Computed values

Measurements on MnS (α, Fm-3m) find an ordered moment of 5 μB (for Mn, 4.2 K). MnS in R-3m, No. 166 was studied in LAK, where its largest on-site spin moment equals 4.308 Bohr magnetons.
Li16BC15 in Fmm2, No. 42 was studied in DFT-LDA, where its largest on-site spin moment equals 0.138 Bohr magnetons.
A nanosheet of GeCr2SiTe6 in R3, No. 146 (2L) was studied in r²SCAN+rVV10, where its largest on-site spin moment equals 3.237 Bohr magnetons.
Cr2Cl3Br3 in R3, No. 146 was studied in MS2, where its largest on-site spin moment equals 2.899 Bohr magnetons.
Within DFT (PBE), a N(O) center (4-fold site) in fergusonite YNbO4 in C2/c, No. 15 (12.5% N substitution) (remark: doubtful) is found to have a largest on-site spin moment of 0.468 Bohr magnetons.
Within revPBE, a neutral V(Ga) center (site 3 of 3) in Ga3AlP3As in R3m, No. 160 (supercell size: 32 atoms) is found to have a largest on-site spin moment of 0.116 Bohr magnetons.
In experiments on Co3O4 (Fd-3m), the ordered moment is 3.4 μB (spinel, for Co, neutron diffraction). Within DFT (PBE), cubic Co3O4 is found to have a largest on-site spin moment of 2.287 Bohr magnetons.
A nanosheet of Fe2SeTe in P4mm, No. 99 (1 layer thick) was studied in rev-vdW-DF2, where its largest on-site spin moment equals 1.776 Bohr magnetons.